Computed values

| formula | symmetry | case | theory | remark | mean density of states in a window of roughly ±0.4 eV centred on EF [states/eV per atom] |
|---|---|---|---|---|---|
| Mo2CoAl9 | P1 | - | AM05 | - | 0.516 |
| PtNiRu2 | P4mm | - | r²SCAN | doubtful | 1.149 |
| fluorite-type PtSn2 | Fm-3m | Ti substituting for Sn, 1 in 16 | r²SCAN | - | 0.348 |
| TaSn2S4Se2 | P-3m1 | neutral missing Ta atom, supercell size: 36 atoms | r2SCAN+D3(BJ) | - | 0.285 |